1. SSe₅Sn₃ (space group R3), sheet, 2-layer: LDA (remark: doubtful) ionization potential 6.17 eV
2. Na3CoF6 (space group Fm-3m): PBE+U (remark: doubtful) DOS within ~0.4 eV of EF 0.380 states/eV per atom, spin polarization near the Fermi level -100 %
3. Bi₃FeNi₂S₈ (space group R3̄m): PBE (remark: doubtful) formation energy -0.19 eV atom⁻¹
4. Mg₇S₈Zn (space group Cmmm), neutral missing Mg atom (site 2 of 4), cell size N_atoms = 32: r2SCAN (remark: doubtful: the moment doesn't fit the electron count, so bands are partly filled on this k-mesh) calculated largest gap near EF 2.544 eV, calculated gap between the highest occupied and lowest unoccupied levels 0.000 eV
5. (010) Cd₃S₂Se surface (space group Imm2), thickness t = 12.6 Å: HSE06 conduction band minimum below the vacuum level 4.14 eV
6. CrLiNaO₄ (space group Cmcm): PBEsol mean interatomic distance between lithium and its 4 nearest neighbouring atoms 2.015 Å
7. 2H-Te₂W, sheet, 4-layer: rev-vdW-DF2 nearest-neighbor distance averaged over all atoms 2.736 Å, height difference Δz between the highest and lowest atoms 24.78 Å, average spacing between neighboring layers 7.046 Å
8. Al₄CuNi₃ (space group R3̄m), Ga dopant on an Al site (14-fold site), 25% Ga doping: MS2 DOS within ~0.4 eV of EF 0.329 states/eV per atom
9. willemite-II N₄Si₃, neutral interstitial H, supercell of 28 atoms, under nitrogen-rich conditions: PBE formation energy E_f 3.20 eV
10. chernovite (AsO₄Y), (110) slab, thickness t = 5.0 Å: HSE06@PBE conduction band minimum below the vacuum level 3.38 eV
11. BiSb₃Se₂Te₄, neutral Sb-on-Se antisite (next to 1 Bi and 5 Sb) in a sheet, cell size N_atoms = 20: PBE (remark: doubtful) total spin magnetic moment of the cell 0.332 μB, largest local magnetic moment (spin contribution) 0.037 μB
12. BrIKRb (space group P4/mmm), neutral missing I atom, cell size N_atoms = 32: PBE calculated largest gap near EF 3.255 eV, calculated gap between the highest occupied and lowest unoccupied levels 0.089 eV